First-principles data

[DFT (r2SCAN)] BaSr2PbO5 in Immm: effective electron mass in the a direction = 0.41 m₀, me* along c = 0.41 m₀, me* along b = 0.56 m₀
[DFT (r2SCAN)] SrPdIn in Pnma: C11 = 82.6 GPa, C12 = 43.2 GPa, C13 = 39.9 GPa, C22 = 80.6 GPa, C23 = 52.9 GPa, C33 = 86.5 GPa
[r2SCAN+rVV10] WMoSe2S2 in P-6m2: C11 = 220 GPa, C12 = 51.8 GPa, C13 = 10.7 GPa, C33 = 48.5 GPa, C44 = 15.6 GPa
[DFT (r2SCAN)] ScMg2Pt in Cmcm: occupation n_3d per Sc atom = 1.9, occupied Sc 3d band centre relative to EF = -1.92 eV, occupation n_5d per Pt atom = 9.3, occupied Pt 5d band centre relative to EF = -3.74 eV
[DFT (r2SCAN)] SrZrPt2 in P4/mmm: optical absorption per unit volume of a small spherical particle in water between 400 and 700 nm = 21 μm²/μm³, optical absorption per unit volume of a small spherical particle in water between 700 and 1350 nm = 5.9 μm²/μm³
[DFT (r2SCAN)] CaPtAuAl2 in P4/nmm: spectral width of the hyperbolic regime = 0.00 eV, mean interband ε″ (800–2500 nm) = 49
[r2SCAN+U] SrFeO2Cl in C2/m: net magnetization = 0.00 Bohr magnetons per atom
[DFT (r2SCAN)] Zr2NiSi2 in C2/m: C11 = 248 GPa, C12 = 131 GPa, C13 = 119 GPa, C22 = 254 GPa, C23 = 105 GPa, C33 = 261 GPa
[DFT (r2SCAN)] Co2Rh3Ir4 in C2/m: N(EF) with SOC = 1.05 per eV per atom, SOC-corrected cohesive energy = 5.60 eV atom⁻¹
[DFT (r2SCAN)] Y2Zn4Ga3Al in P-4m2: V/N = 17.9 Å³ per atom
[DFT (r2SCAN)] CaRuIr2Ga4 in R-3m: occupation n_4d per Ru atom = 7.6, occupied Ru 4d band centre relative to EF = -2.24 eV, occupation n_5d per Ir atom = 8.1, occupied Ir 5d band centre relative to EF = -2.64 eV, occupation n_4s per Ga atom = 1.1, occupied Ga 4s band centre relative to EF = -6.97 eV
[DFT (r2SCAN)] ScHfCu4 in F-43m: Sc 3d PDOS at EF (states/eV/Sc atom) = 1.00, Hf 5d PDOS at EF (states/eV/Hf atom) = 1.46, Cu 3d PDOS at EF (states/eV/Cu atom) = 0.19
[DFT (r2SCAN)] KLiPu2O4 in Cmcm: E above hull = 13 meV/atom, cohesive energy = 5.33 eV atom⁻¹, ρ = 7.99 g/cc, formation enthalpy with spin-orbit coupling = -2.774 eV atom⁻¹
[hybrid DFT (HSE06)] CaP3O9 in C2221: largest sphere-integrated O moment magnitude = 0.28 μ_B
[DFT (r2SCAN)] CoNiGe in Pnma (remark: metallic, and in good metals electrons carry most of the heat): B/G = 2.49, speed of sound (longitudinal) = 5.52 km/s, transverse wave speed cT = 2.82 km/s, vm = 3.16 km/s, Debye temperature (ΘD) = 417 K, κ_min = 1.2 W/(m·K)
[r2SCAN shifted to the HSE06 gap] NaLi2CoH6 in P-3m1: index of refraction at 589 nm for light polarized perpendicular to the c-axis = 1.74, real part of the refractive index for E ∥ c at 589 nm = 1.68
[DFT (r2SCAN)] Cu6MnCm4S10 in P-1: heat of formation = -1.30 eV atom⁻¹
[DFT (r2SCAN)] PaTcSiH2 in Cmcm: Im ε_inter at ħω = 0.5 eV = 35, Im ε_inter at ħω = 0.75 eV = 80, Im ε_inter at ħω = 1 eV = 63, Im ε_inter at ħω = 1.25 eV = 36, Im ε_inter at ħω = 1.5 eV = 23, Im ε_inter at ħω = 2 eV = 23
[DFT (r2SCAN)] RhPtSn2 in P-3m1: average QTAIM charge of Rh = -0.65 e, average QTAIM charge of Pt = -0.99 e, average QTAIM charge of Sn = 0.82 e
[r2SCAN+rVV10] K2DyTmS4 in P2/m (remark: 4f levels left out): E above hull = 1 meV/atom, ρ = 4.47 g/cc
[DFT (r2SCAN)] TaSb3O8 in Pc: heat of formation = -1.96 eV atom⁻¹
[r2SCAN+rVV10 shifted to the HSE06 gap] Ba5Sb2 in C2/c: calculated optical absorption onset relative to Eg = 0.04 eV, photon energy at which the direct absorption coefficient reaches 10 μm⁻¹ = 0.59 eV, 589 nm absorption coefficient due to k-conserving transitions = 26 per μm, maximum theoretical PV efficiency for a 0.5-micrometer-thick absorber (direct absorption only) = 0.8 %
[r2SCAN+rVV10] C8H7ClO2Ru in P21/c: Vzz at the Ru nucleus = 10.6 ×10²¹ V/m², ηQ(Ru) = 0.74, magnitude of the Ru quadrupole coupling constant = 118 MHz, highest Ru NQR frequency = 32.7 MHz, Vzz at the Cl nucleus = 21.0 ×10²¹ V/m², ηQ(Cl) = 0.06
[r2SCAN+rVV10 shifted to the HSE06 gap] Cs2YbIBrCl2 in I4mm: index of refraction at 589 nm for light polarized perpendicular to the c-axis = 1.73, real part of the refractive index for E ∥ c at 589 nm = 1.74